clean Ru(0001), reaction MoO2Cl2 → MoOCl2* + O* at a full inhibitor layer of acetic acid (bound by AcOH → C2H3O2* + ½ H2; 7.6 per nm²), less one molecule per cell,, 1.57 nm² supercell; optB88-vdW//r²SCAN+rVV10 (remark: not checked against measurements; an unconfirmed saddle); ΔE‡ relative to the separated reactants -0.06 eV; change in transition-state energy on inhibition, inhibited minus uninhibited, most favourable site on each surface 2.41 eV